Simulation summary

Compound	Symmetry	Theory	Conduction-band effective mass [m0]
ZrInNaSe3	P2_1/m, no. 11	optB88-vdW	0.88
kesterite copper cadmium germanium sulfide	-	SOGGA	0.09
AlPt2Hf2Sb	I-42d, no. 122	PBEsol	0.73
WPtSrO6	P312, no. 149	LDA	2.46